Calculated properties

At the r2SCAN meta-GGA level, TaRhP (space group Pnma) shows an ε_1 at 633 nm of 11 and an imaginary dielectric function ε_2(633 nm) of 23.
At the r2SCAN meta-GGA level, Ga3Zn4Ca2Si (space group P-4m2, tetragonal) shows an ε_1 at 633 nm of 0.12 and an imaginary dielectric function ε_2(633 nm) of 21.
According to r2SCAN meta-GGA, TiFeZn4 (space group F-43m) has an ε_1 at 633 nm of -11 and an imaginary dielectric function ε_2(633 nm) of 23.
According to r2SCAN meta-GGA, AuPd2Mg3 (space group P4/mmm, tetragonal) has an ε_1 at 633 nm of -12 and an imaginary dielectric function ε_2(633 nm) of 7.6.
According to r2SCAN meta-GGA, Hf3Al (space group Pm-3m) has an ε_1 at 633 nm of 4.7 and an imaginary dielectric function ε_2(633 nm) of 30.
According to r2SCAN meta-GGA, Al5Cu3Ca2 (space group Ibam, orthorhombic) has an ε_1 at 633 nm of -11 and an imaginary dielectric function ε_2(633 nm) of 12.
At the r2SCAN meta-GGA level, La3B2N4 (space group Immm, orthorhombic) shows an ε_1 at 633 nm of 6.0 and an imaginary dielectric function ε_2(633 nm) of 3.3.
At the r2SCAN meta-GGA level, Pd5Bi (space group C2/m) shows an ε_1 at 633 nm of -8.7 and an imaginary dielectric function ε_2(633 nm) of 21.